Simulation summary

[r2SCAN+rVV10] tetragonal TiGa3(001) with a cubic LaPd3(100) overlayer: work of separation (WoS) = 3.71 J m⁻², shortest film–substrate distance = 2.50 angstrom, work function of LaPd3 minus that of TiGa3 = 0.10 eV
[r2SCAN+rVV10] cubic ZnSe(110) with a tetragonal AlInP2(100) [zincblende (110)] overlayer: interfacial separation energy per unit area = 1.65 J m⁻², shortest cross-interface distance d_min = 2.32 angstrom, dipole-induced energy shift at the interface = 0.23 eV
[r2SCAN+rVV10] W(110) coating on Ta2C(01−12): interfacial cleavage energy = 4.34 J m⁻², W_adh (upper limit 2 × metal surface energy) = 4.34 J m⁻², contact angle (CA) = 84 deg, interfacial separation = 2.07 angstrom
[r2SCAN+rVV10] orthorhombic NbB(010) with an orthorhombic AuSn4(010) overlayer: work of separation (WoS) = 2.88 J m⁻², shortest film–substrate distance = 2.78 angstrom, work function of AuSn4 minus that of NbB = 0.18 eV
[r2SCAN+rVV10] cubic CsPbF3(100) with a tetragonal Ag2BaGeS4(001) overlayer: work of separation (WoS) = 0.46 J m⁻², shortest film–substrate distance = 2.57 angstrom, dipole-induced potential shift at the interface = 1.50 eV
[r2SCAN+rVV10] half-Heusler ThNiSn(100) with an orthorhombic Ag3PS4(100) overlayer: work of separation (WoS) = 2.02 J m⁻², shortest film–substrate distance = 2.40 angstrom, dipole-induced potential shift at the interface = 1.26 eV
[r2SCAN+rVV10] cubic InP(100) with an orthorhombic KAuO2(010) overlayer: work of separation (WoS) = 0.62 J m⁻², shortest film–substrate distance = 2.31 angstrom, dipole-induced potential shift at the interface = -3.18 eV
[r2SCAN+rVV10] P-6m2 TaN(10-10) on R32 Ni3Se2(10-11): work of separation (WoS) = 1.18 J m⁻², shortest film–substrate distance = 2.01 angstrom, work function of TaN minus that of Ni3Se2 = 0.73 eV
[r2SCAN+rVV10] monoclinic BiVO4(110) with a delafossite PtCoO2(0001) overlayer (remark: this method failed a lab check: work of separation): work of separation (WoS) = 2.31 J m⁻²
[r2SCAN+rVV10] P-4m2 InGaP2(100) [zincblende (110)] on I-42d AgAlS2(101): work of separation (WoS) = 0.75 J m⁻², shortest film–substrate distance = 2.40 angstrom, dipole-induced potential shift at the interface = -0.28 eV
[r2SCAN+rVV10] La(111) coating on LaScO3(001) (remark: this method failed a lab check: a work of adhesion's change between two substrates): interfacial cleavage energy = 1.50 J m⁻², W_adh (upper limit 2 × metal surface energy) = 1.50 J m⁻², contact angle (CA) = 40 deg
[r2SCAN+rVV10] rhombohedral Al2O3(01-12) with a polar orthorhombic ZrO2(110) overlayer: work of separation (WoS) = 2.00 J m⁻², shortest film–substrate distance = 1.81 angstrom, dipole-induced potential shift at the interface = -0.27 eV